Simulation summary

According to PBEsol+DMFT, the (11-20) surface of HfCo2P2 [P-3m1] (12.7 Å film) has a largest lasting moment of a d shell in the paramagnet of 0.418 μB, a largest instantaneous moment of a d shell of 1.444 μB and a mass enhancement of the quasiparticles of 1.359.